## Ge$_{2}$Si$_{2}$TaZr (space group No. 3), SL with (m, n) = (2, 2)
GGA-PBEsol results
density of states within about 0.4 eV of the Fermi level: 0.288 states/eV per atom